Computed values

CoFeO4, free-standing 2D crystal, +4% biaxial strain in its plane by LDA (remark: doubtful) => spin polarization near the Fermi level -11.96 %, E_strain 30.68 meV per atom
CoO2 (cobalt dioxide), free-standing 2D crystal, +3.2% uniaxial strain in its plane, at right angles to a shortest lattice vector, other dimensions held by LDA (remark: doubtful: the smearing may have much effect on the result) => spin polarization near the Fermi level -55.94 %, largest single-site spin moment (m_max) 0.665 μB
Al2O6TiY in No. 164, +6.75% shear strain between [1-100] and [0001] by WC => spin polarization near the Fermi level 100 %, largest single-site spin moment (m_max) 0.912 μB
MoSe6TaV2 in No. 146, +1.5% biaxial strain in the (0001) plane by PBE (remark: doubtful: the average over energy may be far from the value at the Fermi level itself, and can even change the other way) => spin polarization near the Fermi level 18.44 %
CuO6Pb2Zn in No. 146 by PBE+U => spin polarization near the Fermi level -87.67 %
3C-barium ruthenate, +2% uniaxial strain along [111], other dimensions held by revPBE => spin polarization near the Fermi level -2.97 %
CoAu2In3 in P3m1 by r2SCAN => spin polarization near the Fermi level -7.87 %, largest single-site spin moment (m_max) 1.760 μB
Hf2NbO8Ti in No. 111 by PBEsol (remark: doubtful) => spin polarization near the Fermi level 54.59 %
CeC3O6H3 in No. 160, -2% biaxial strain in the (0001) plane by PBEsol => spin polarization near the Fermi level 90.35 %, largest single-site spin moment (m_max) 0.948 μB, E_strain 4.334 meV per atom, average in-plane normal stress (+ tensile, − compressive) -3.044 GPa
L12 Pt3Ni in Pm-3m by BLYP (remark: doubtful) => spin polarization near the Fermi level -44.07 %
Mn3NiN in Pm-3m, +0.75% uniaxial strain along [001] by PBEsol => spin polarization near the Fermi level 2.94 %, largest single-site spin moment (m_max) 1.917 μB, E_strain 0.254 meV per atom, uniaxial stress (tension positive) 1.638 GPa
CoFe in No. 221, at 6 GPa by PBEsol => spin polarization near the Fermi level -62.01 %, largest single-site spin moment (m_max) 2.708 μB; vs measured: CoFe (ordered CsCl type, Pm-3m) at ambient pressure: ordered moment 3.05 μB (for Fe, approximate)